{"compound": "Ge(110), with one H on each top Ge atom, after adsorbing 17.7 O per nm²", "system": "reaction O(g) → O(surface), 1.36 nm² cell", "method": "rev-vdW-DF2//r2SCAN+rVV10", "remark": "r2SCAN+rVV10 missed its lab check on metals; a rebuilt layer, which a real surface needn't reach", "mean reaction energy (from zero up to this coverage) [eV]": -5.70}
{"compound": "initially bare β-Si3N4(10-10), after replacing 3.0 N per nm² by 3 Br each", "system": "reaction N(surface) + 3/2 Br2(g) → 3 Br(surface) + 1/2 N2(g), 1.32 nm² cell", "method": "HSE06//r2SCAN+rVV10", "remark": "not checked against measurements; a rebuilt layer, which a real surface needn't reach; this coverage is unstable against its neighbours, or a lower structure was missed", "mean reaction energy (from zero up to this coverage) [eV]": -4.20}
{"compound": "I-for-H exchanged 4H-SiC(000-1) (6.1 per nm²) starting from one H on every top C", "system": "reaction H(surface) + HI(g) → I(surface) + H2(g), A = 0.98 nm² per surface cell", "method": "HSE06//r2SCAN+rVV10", "remark": "r2SCAN+rVV10 missed its lab check on metals; on the hexagonally stacked one of this polytype's two terraces", "mean reaction energy (from zero up to this coverage) [eV]": 1.14, "mean reaction energy (from 3.1 per nm² up to this coverage) [eV]": 1.64}
{"compound": "previously bare (111) facet of bixbyite-phase Y2O3 on which O atoms at an areal density of 3.1 nm⁻² have each been replaced with 2 Br", "system": "reaction O(surface) + 2 HBr(g) → 2 Br(surface) + H2O(g), A = 1.94 nm² per surface cell", "method": "HSE06//r2SCAN+rVV10", "remark": "not checked against measurements; a rebuilt layer, which a real surface needn't reach", "mean reaction energy (from zero up to this coverage) [eV]": -2.86, "mean reaction energy (from 1.5 per nm² up to this coverage) [eV]": -2.18}
{"compound": "initially bare ZrN(100), after adsorbing 1.2 F per nm²", "system": "reaction F(g) → F(surface), 0.84 nm² cell", "method": "RPBE//r2SCAN+rVV10", "remark": "not checked against measurements", "mean reaction energy (from zero up to this coverage) [eV]": -5.72}